| crystal | space group | case | theory | minimum site-exchange energy of two unlike atoms [eV] |
|---|---|---|---|---|
| WTeSe | P6_3mc | elements: metals | r²SCAN+rVV10 | 6.89 |